Computed values

r²SCAN+rVV10 run on KDyTe₂ [R3̄m, #166] (remark: 4f moments left out) finished: net spin moment = 0.00 μ_B/atom